First-principles data

- tetragonal AlYN$_{2}$ (P-4m2), Ge$_\text{Al}$, 1 in 8: hybrid DFT (HSE06) computed widest gap near the Fermi level 1.631 eV, computed gap between filled and empty levels 0.000 eV
- orthorhombic Au$_{4}$Mg$_{4}$Sr$_{3}$ (Immm), Ni$_\text{Au}$ (9-fold site), 1 in 12: DFT (r2SCAN) lattice constant a 4.316 Å, lattice constant b 8.268 Å, lattice constant c 15.29 Å, mean distance from the doped site to its 9 nearest neighbours 2.918 Å, change in volume per atom -0.899 %
- (001) orthorhombic Ni$_{5}$GeAs$_{2}$ surface (Immm), 11.2 Å film: HISS (remark: doubtful: it includes the strain energy of another functional's geometry) surface energy 1.31 J/m²
- (100) orthorhombic Pb$_{4}$MgS$_{4}$Se surface (Imm2), 8.1 Å film: DFT-LDA electron affinity 3.34 eV
- KNa2YCl6 (R3), Se substituting for Cl (site 1 of 2), 1 in 18: DFT (PBEsol) net spin moment of the cell 1 μB, largest spin moment on one atom 0.675 μB
- hexagonal Nb$_{3}$S$_{4}$ (P6$_{3}$/m), Re$_\text{Nb}$, 1 in 12: GFN1-xTB (tight binding) density of states within about 0.4 eV of the Fermi level 0.779 states/eV per atom
- triclinic Zn$_{5}$Hg$_{2}$Se$_{2}$Te$_{5}$ (P1), Bi$_\text{Hg}$ (next to 4 Te), 1 in 4: rMS-RPBEl (remark: doubtful: it includes the strain energy of another functional's geometry) substitution energy 1.56 eV
- tetragonal RhCaN (P4$_{2}$/mmc): DFT (PBEsol) density of states within about 0.4 eV of the Fermi level 0.430 states/eV per atom
- hexagonal NiScLaP$_{2}$ (P6$_{3}$mc), V$_\text{La}^{×}$, 30-atom cell: hybrid DFT (HSE06) density of states within about 0.4 eV of the Fermi level 0.310 states/eV per atom
- (10-10) hexagonal In$_{3}$CuPd$_{2}$La$_{3}$ surface (P-62m), 6.6 Å film: hybrid DFT (HSE06) density of states within about 0.2 eV of the Fermi level 0.572 states/eV per atom
- (110) orthorhombic ZrO$_{2}$ surface (Pca2$_{1}$), 7.3 Å film: DFT (PBEsol) electron affinity 2.24 eV [measured: ZrO2 (phase not stated): electron affinity 2.4 eV]
- tetragonal CuNi$_{6}$Co (P4/mmm), Ag$_\text{Ni}$ (next to 4 Co and 8 Ni), 1 in 24: r2SCAN+rVV10 density of states within about 0.4 eV of the Fermi level 1.004 states/eV per atom, spin polarisation near the Fermi level -70.62 %, net spin moment of the cell 22.9 μB, largest spin moment on one atom 2.098 μB